Simulation summary

amorphous phase of InGaZnO4 (3 K/ps quench), O atom (bonded to 1 In, 1 Ga and 1 Zn; to 1 In, 1 Ga and 2 Zn without the defect; 2.84 Å from the defect) at an O vacancy (charge 0; the missing O was bonded to 1 In and 2 Ga; nearest metals Ga at 1.7 Å, In at 1.9 Å, Ga at 2.4 Å, In at 3.3 Å and Ga at 3.4 Å) / LAK on r²SCAN geometries (remark: such values missed their lab check; a learned potential made the glass) / ¹⁷O NMR quadrupolar coupling parameter C_Q: -3.69 MHz